DFT results

amorphous InGaZnO4, In atom (neighbours O at 2.13, 2.14, 2.19, 2.27, 2.30 and 2.34 Å; nearest metal Zn at 3.09 Å; 4.17 Å from the defect) at interstitial H (charge 0; as H on metal; nearest metals Zn at 1.6 Å, In at 2.0 Å, Zn at 2.5 Å, Zn at 2.7 Å and Ga at 3.0 Å)
functional: LAK on r2SCAN geometries
remark: a learned potential made the glass; the structure isn't a minimum in HSE06; this form is never the stable one in HSE06
s-orbital spin population in the atom's PAW sphere: -0.001 electrons
p-electron spin moment of the atom within its PAW sphere: -0.001 electrons
d-orbital spin population in the atom's PAW sphere: 0.000 electrons